First-principles data

GGA-PBEsol run on rhombohedral Pb5S4Se in #166, (11-20) facet, 4.2 Å slab finished: electron affinity = 3.13 eV
GGA-PBEsol run on tetragonal YScP2O8 in #119 finished: mean electronic relative permittivity = 3.605, long-wavelength refractive index (mean over directions) = 1.899, birefringence (extraordinary less ordinary index) = 0.134